Calculated properties

crystal, system, theory, average effective coordination number of O, mean O bond length [angstrom]
"Pca2₁ Hf0.5Zr0.5O2 with 6.25% Lu on cation sites, compensated by vacancies on 1.56% of O sites", "(111) film at 0% biaxial strain, one quasi-random Hf15Zr15Lu2O63 cell", r2SCAN+rVV10, 3.4, 2.139
"Pca2₁ Hf0.5Zr0.5O2 with 3.12% Mg on cation sites, compensated by vacancies on 1.56% of O sites", "(001) film at +1% biaxial strain, one quasi-random Zr16Hf15MgO63 cell", r2SCAN+rVV10, 3.4, 2.141